Pd$_2$RhSb [F$\bar{4}$3m] by r2SCAN → L* 78, CIE a* 4, CIE b* 9, CIELAB chroma C* 10